DFT results

Calculations on In2GaAl2As5 (C2) with r2SCAN-L yield a CBM effective mass of 0.07 m₀. Calculations on the point defect Ni_{Al}^0 (6-fold site) in Ni6ZnAl8 (R-3) (60-atom cell, from the pure elements) with GGA-PBEsol yield a formation energy of 1.68 eV. Calculations on La3Ni4Si2 (0 1 0) (C2/m) (4.0 Å film) with r²SCAN yield an average nearest-neighbor distance of 2.393 Å, a film thickness measured between the outermost atomic centers of 2.820 Å and a closest atom–atom distance of 2.289 Å. Calculations on Cs2AgVS4 (0 1 0) (Fddd) (13.9 Å film) with GGA-PBEsol yield an E_vac − E_VBM of 4.45 eV. With r²SCAN, we obtain for the point defect Sc_{Zr} in MgZr2As2 (P4/mbm) (1 in 12) a lattice constant a of 7.342 Å, a length of lattice vector c of 3.607 Å, an average nearest-neighbor distance at the 13-coordinate dopant site of 3.114 Å and a volumetric strain based on volume per atom of 0.007 %. With r2SCAN+D3(BJ)+SOC, we obtain for Ga2BAs2Sb (Imm2) (remark: doubtful: it includes the strain energy of another functional's geometry) a formation energy from the elements of -0.16 eV per atom. Calculations on a sheet of AlGeTe3 (P-31m) (1 layer) with r2SCAN+D3(BJ) yield a formation energy from the elements of -0.22 eV per atom. With r²SCAN, we obtain for the point defect Ga_{Sn} in Sn2Si3C2Ge3 (C2) (1 in 6) an energy of substitution of -0.27 eV. With PET-OMAD-S (machine-learned potential), we obtain for the point defect Na_{Si} in Y5Si3 (P63/mcm) (1 in 12) an energy of substitution of 3.62 eV. Calculations on PtAg2 (P2/m) with HSE (remark: doubtful: it includes the strain energy of another functional's geometry) yield a formation energy from the elements of -0.03 eV per atom. Calculations on ordered In0.75Ga0.25Se (Cm) with r2SCAN+D4 yield a theoretical width of the largest electronic gap close to EF of 0.942 eV and a theoretical energy separation between the highest filled and lowest empty states of 0.942 eV. With r²SCAN, we obtain for the (100) surface of RbSr2BiO5 (Immm) (4.2 Å film) a γ_surf of 0.66 J/m^2.